Computed values

Compound & Space group & Method & ΔEf [eV per atom] & measured \\
\hline
Ga6GdO36Y17 & Cm & r²SCAN & -3.44 & - \\
Co2Ni6O9 & P-31m & HSE06 & -1.35 & - \\
Na4O4Si & P-421c & r²SCAN & -2.23 & Na4O4Si (P-1): formation enthalpy -2.4441 eV/atom (298 K, crystalline, from the elements) \\
LiNa2O8RbSc4 & R3m & HSE06 & -2.93 & - \\